Simulation summary

| Formula | Space group | Functional | Remark | Result |
|---|---|---|---|---|
| BiIn2IrO8 | Cmmm | r²SCAN | - | maximum phonon wavenumber 754 cm⁻¹; average phonon frequency 349 cm⁻¹; θD (from mean phonon frequency) 670 K; largest phonon band gap 52 cm⁻¹; zero-point energy 65.0 meV atom⁻¹; specific heat capacity at constant volume cV (T = 298 K) 0.303 J/(g K) |
| CrV4S8 | P6_3/mmc | r²SCAN | may be too low, without LO-TO splitting | maximum phonon wavenumber 442 cm⁻¹ |
| Mn2VSe6 | C2/m | r2SCAN+rVV10 | - | maximum phonon wavenumber 293 cm⁻¹; average phonon frequency 161 cm⁻¹; θD (from mean phonon frequency) 309 K; largest phonon band gap 0 cm⁻¹; zero-point energy 30.0 meV atom⁻¹; specific heat capacity at constant volume cV (T = 298 K) 0.334 J/(g K) |
| IrSbS | Pca2_1 | r²SCAN | - | maximum phonon wavenumber 365 cm⁻¹; average phonon frequency 213 cm⁻¹; θD (from mean phonon frequency) 408 K; largest phonon band gap 28 cm⁻¹; zero-point energy 39.6 meV atom⁻¹; specific heat capacity at constant volume cV (T = 298 K) 0.196 J/(g K) |
| Zn5In2S8 | I-4m2 | r²SCAN | - | maximum phonon wavenumber 358 cm⁻¹; highest LO phonon frequency at Γ 355 cm⁻¹; average phonon frequency 205 cm⁻¹; θD (from mean phonon frequency) 394 K; largest phonon band gap 61 cm⁻¹; zero-point energy 38.2 meV atom⁻¹ |
| AgAuSe4 | P2/c | r²SCAN | may be too low, without LO-TO splitting | maximum phonon wavenumber 250 cm⁻¹ |
| BaAgAuSiTe4 | C2 | r2SCAN+rVV10 | - | maximum phonon wavenumber 367 cm⁻¹; highest LO phonon frequency at Γ 364 cm⁻¹; average phonon frequency 116 cm⁻¹; θD (from mean phonon frequency) 222 K; largest phonon band gap 153 cm⁻¹; zero-point energy 21.5 meV atom⁻¹ |
| Hg2SO4 | P2/c | r2SCAN+rVV10 | - | maximum phonon wavenumber 1228 cm⁻¹; highest LO phonon frequency at Γ 1226 cm⁻¹; average phonon frequency 398 cm⁻¹; θD (from mean phonon frequency) 764 K; largest phonon band gap 267 cm⁻¹; zero-point energy 74.1 meV atom⁻¹ |